ScRh6Ir (P4/mmm) | r2SCAN meta-GGA | average Bader volume of Sc: 9.2 Å^3 | average Bader volume of Rh: 15.0 Å^3 | average Bader volume of Ir: 15.4 Å^3
Ra₂CaPaO₆ (No. 12) | r2SCAN meta-GGA | average Bader volume of Ra: 27.4 Å^3 | average Bader volume of Ca: 11.3 Å^3 | average Bader volume of Pa: 14.9 Å^3 | average Bader volume of O: 15.5 Å^3
YNiIn₅ (No. 123) | r2SCAN meta-GGA | average Bader volume of Y: 16.7 Å^3 | average Bader volume of Ni: 16.0 Å^3 | average Bader volume of In: 24.7 Å^3
Mg₅TiIr₆ (No. 71) | r2SCAN meta-GGA | average Bader volume of Mg: 4.8 Å^3 | average Bader volume of Ti: 8.5 Å^3 | average Bader volume of Ir: 24.0 Å^3